{"compound": "bismuth chromium titanium oxide (Bi16CrTi15O56)", "space_group": "P-1, No. 2", "method": "r²SCAN", "remark": "the magnetic order is undecided", "largest atomic moment [μB]": 1.72, "magnetisation [T]": 0.02}
{"compound": "PbNiF4", "space_group": "P21/c", "method": "HSE", "theoretical least direct gap [eV]": 5.54, "theoretical band gap with spin-orbit coupling [eV]": 5.32}
{"compound": "Nb4FeP", "space_group": "I422", "system": "(112) surface", "method": "r²SCAN", "surface energy [J/m2]": 2.50}
{"compound": "Cu16Zn7BeGe8S32 (221)", "space_group": "P-42m, No. 111", "method": "r²SCAN", "remark": "may be polar", "surface energy [J/m2]": 0.61}